near-interface Ge dangling bond (Ge_3 back-bonds) with added OH, HfO2 on Ge(001), depth 0.4 Å in the Ge, upper (001) face against HfO2, interface 1 by r2SCAN (remark: one site in one model; the passivant also bonds to other atoms; this method missed its lab check) => O-H bond length (charge state 0) 1.038 Å, harmonic O-H stretch wavenumber (charge state 0) 2338 cm-1, harmonic O-D stretch wavenumber (charge state 0) 1702 cm-1
O dangling bond (backed by one Hf) with added H near the interface of amorphous HfO2 on monolayer MoS2, at a depth of 2.0 Å in amorphous HfO2 from interface 1 by r2SCAN+rVV10 (remark: one site in one model; this method missed its lab check) => O-H bond length (charge state 0) 0.974 Å, harmonic O-H stretch wavenumber (charge state 0) 3537 cm-1, anharmonic O-H stretch wavenumber (charge state 0) 3274 cm-1, harmonic O-D stretch wavenumber (charge state 0) 2575 cm-1, anharmonic O-D stretch wavenumber (charge state 0) 2437 cm-1